DFT-PBE gives KLaSn₂O₆ (P4/mmm) (remark: doubtful) a directionally averaged hole effective mass (harmonic mean) of 2.161 m_e.
DFT (LDA) gives ordered Mg₀.₆Zn₀.₄O (R3̄m) a directionally averaged hole effective mass (harmonic mean) of 1.162 m_e.
DFT-r2SCAN gives α-Na₂CO₃ (remark: doubtful) a directionally averaged hole effective mass (harmonic mean) of 2.004 m_e.
DFT-PBEsol gives InGaAl₂O₆ (Cm) ((010)-plane biaxial strain: -1.5%) a directionally averaged hole effective mass (harmonic mean) of 3.024 m_e, an E(ε) − E(0) of 5.533 meV per atom and a direction-averaged in-plane stress σip (positive for tension) of -5.239 GPa.
DFT-PBE predicts that GeSi₂O₆ (C222) (under uniaxial strain of +1.6% in the [001] direction, other dimensions fixed) (remark: doubtful: the differences between the cells may be largely numerical noise or rounding) has a directionally averaged hole effective mass (harmonic mean) of 2.961 m_e.
DFT-r2SCAN gives PbSi₄C₅ (I4̄m2) (remark: doubtful) a directionally averaged hole effective mass (harmonic mean) of 0.555 m_e.
mBJ predicts that ScCu₂InO₄ (P2/m) ((001)-plane biaxial strain: +1%) (remark: doubtful) has a directionally averaged hole effective mass (harmonic mean) of 4.445 m_e.
DFT-PBE gives ordered Mg₀.₅Zn₀.₅O (Cm) (uniaxially strained by -0.75% along [100]) a directionally averaged hole effective mass (harmonic mean) of 0.861 m_e, an E(ε) − E(0) of 0.286 meV per atom and a longitudinal stress in uniaxial tension (+) or compression (−) of -0.877 GPa.
RPBE predicts that BaSrHf₂O₆ (P4/mmm) ((110) in-plane biaxial strain of +1.6%, no out-of-plane cell relaxation) (remark: doubtful) has a directionally averaged hole effective mass (harmonic mean) of 1.363 m_e.
DFT-r2SCAN predicts that Ga₄Al₂P₃As₃ (P3m1) (uniaxially strained by +1% along [112̄0]) has a directionally averaged hole effective mass (harmonic mean) of 0.261 m_e, an E(ε) − E(0) of 0.845 meV per atom and a longitudinal stress in uniaxial tension (+) or compression (−) of 1.310 GPa.
DFT-PBEsol gives Tl₃AsSe₂S (Cm) (under uniaxial strain of +1.6% in the [001] direction, other dimensions fixed) a directionally averaged hole effective mass (harmonic mean) of 0.469 m_e.
PBE+SOC predicts that SrTiO₃ (P4mm) has a directionally averaged hole effective mass (harmonic mean) of 1.106 m_e.